Ti-substituted HfO2 (monoclinic, P21/c) with a Ti cation fraction of 12.5% (0% biaxial strain relative to the polar phase's (001) plane, lowest-energy orientation for this phase, one Hf28Ti4O64 SQS cell) was studied in r2SCAN+rVV10 (remark: not checked against measurements), where its energy relative to the polar Pca21 film equals -44.4 meV per formula unit.

Within LAK ΔSCF on r2SCAN geometries, a Zn atom (with a share of the trapped electrons; neighbours O at 2.00, 2.18 and 2.30 Å; nearest metal Zn at 2.44 Å; 2.8 Å from the defect) at an O vacancy holding one H (charge -1; as H on metal; the missing O was bonded to 1 Ga and 3 Zn; nearest metals Ga at 1.8 Å, Zn at 2.1 Å, Zn at 2.2 Å, Zn at 2.8 Å and Zn at 3.2 Å) in amorphous Ga-Zn oxide (Ga:Zn = 1:2) (remark: not checked against measurements; a learned potential made the glass; metals trap two of the electrons, and in HSE06 such forms are almost never as stable as charge +1; without the cell's charged background, about 0.2 eV higher per unit of positive charge) is found to have a core-level Zn 2p binding-energy shift (relative to its element's mean in the defect-free film) of 0.32 eV.

The reaction Pb(NH3)* + 2 F* → Pb vacancy + PbF2(NH3)(g) at a top Pb atom (originally bonded to 7 F) on β-PbF2(111) (1.35 nm² cell) was studied in r2SCAN+rVV10 (remark: not checked against measurements; the vacancy's form may be peculiar to r2SCAN+rVV10), where its desorption energy of the etch product equals 2.42 eV.

the post-reaction complex for the gas-phase ligand metathesis RuOF4 + Al(C2H5)3 → RuO(C2H5)F3 + Al(C2H5)2F (2S+1 = 1) was studied in ωB97X-D3(BJ), where its Al-F distance (bond that the reaction forms) equals 1.80 Å and its Al-F Mayer bond order (bond that the reaction forms) equals 0.57.

Within r2SCAN+rVV10, a C atom (bonded to 3 H and C; one of 4 alike) of intact adsorbed Si(OEt)4 on bare monoclinic HfO2(001) (coverage 0.95 per nm²) (remark: the surface is metastable, as it has a lower form; partly dissociated, with a bond stretched by over 18%; at best metastable, as a reacted form is lower) is found to have a bond length C-H of 1.09 Å, a bond length C-C of 1.51 Å and a height above the adsorbate-free surface's top heavy atom of 3.2 Å.

Within transition-state theory on HSE06-D3(BJ)//r2SCAN+rVV10 with a CCSD(T) cluster correction, the etch step (*N)SiF3 + HF(g) → *NH + SiF4(g) (HF breaking the last Si-N back bond; once the site has reacted with 2 HF; the site also has a dative bond to *NH2) on NH2/NH-terminated β-Si3N4(10-10) (4.5 NH2/nm², 4.5 NH/nm²) (in-plane cell area of 1.32 nm²) (remark: r2SCAN+rVV10 missed its lab check on barriers) is found to have a log10 of the rate of crossing the barrier in s⁻¹ (from the gas at 1 Torr, per free site, 250 °C) of -2.9, a log10 of the rate of crossing the barrier in s⁻¹ (from the gas at 1 Torr, per free site, 600 °C) of -0.9, a log10 of the rate constant of crossing the barrier in s⁻¹ (from the adsorbed state, 25 °C) of -8.5, a log10 of the rate constant of crossing the barrier in s⁻¹ (from the adsorbed state, 250 °C) of 0.5 and a log10 of the rate constant of crossing the barrier in s⁻¹ (from the adsorbed state, 600 °C) of 5.3.

Within G0W0@ωB97X-D3(BJ)//ωB97X-D3(BJ), gaseous Mo(EtCp)H2 (name: (ethylcyclopentadienyl)dihydridomolybdenum) (remark: not checked against measurements) is found to have a binding energy of occupied level 1 (counted from the highest, with levels of like energy grouped) of 7.7 eV, a binding energy of occupied level 2 (counted from the highest, with levels of like energy grouped) of 8.0 eV, a binding energy of occupied level 3 (counted from the highest, with levels of like energy grouped) of 8.5 eV, a binding energy of occupied level 4 (counted from the highest, with levels of like energy grouped) of 9.0 eV, a binding energy of occupied level 5 (counted from the highest, with levels of like energy grouped) of 9.4 eV and a binding energy of occupied level 6 (counted from the highest, with levels of like energy grouped) of 9.4 eV.

A Ga atom (neighbours O at 1.86, 1.97, 2.04 and 2.09 Å; H at 1.60 Å; nearest metal Zn at 2.91 Å; 1.6 Å from the defect) at an O vacancy holding two H (charge 0; as two H on metals; the missing O was bonded to 2 Ga and 2 Zn; nearest metals Zn at 1.7 Å, Ga at 2.0 Å, Ga at 2.2 Å, Zn at 2.4 Å and Zn at 3.5 Å) in amorphous gallium zinc oxide with an atomic Ga:Zn ratio of 2:1 was studied in r²SCAN (remark: such values missed their lab check; a learned potential made the glass), where its quadrupole coupling C_Q of ⁷¹Ga equals -18.0 MHz and its field-gradient asymmetry η equals 0.75.